Compound & Space group & Functional & Bulk modulus K [GPa] \\
\hline
AuAlSe2 & P63/mmc & DFT (PBE) & 60 \\